Simulation summary

Q: What does r2SCAN+rVV10 give for the band of the rock of SiH2 bonded to Cl and Ge (one mode per cell) at the reacting site after the step SiH2Cl2(g) → SiH2Cl* + Cl* (at neighbouring atoms of two dimers in one row (bare Ge and bare Ge)) on Si(001)-(2×1) surface terminated with hydrogen except at the reaction site (simulation cell of 2.4 nm²) (remark: the product may have lower forms)?
A: The ω_harm is 475 1/cm and the harmonic wavenumber after deuteration (H → D) is 366 1/cm.

Q: What does r2SCAN+rVV10 give for the band of the O-H stretch of OH bonded to Si (3 modes per cell) at the reacting site before the step O-H* + Si(nPr)(OMe)3 → O-Si(nPr)(OMe)2* + MeOH on α-cristobalite SiO2(101) surface with 4.9 single silanol groups per nm² (simulation cell of 1.6 nm²) (remark: such values missed their lab check in r2SCAN+rVV10)?
A: The intensity-weighted mean harmonic frequency is 3773 1/cm, the band position with Morse anharmonic correction is 3582 1/cm and the harmonic wavenumber after deuteration (H → D) is 2747 1/cm.